{"compound": "In2Al2BAs5(11-20) surface", "space_group": "R3m, no. 160", "system": "t_film = 8.0 Å", "method": "GGA-PBEsol", "CBM depth below vacuum [eV]": 4.12}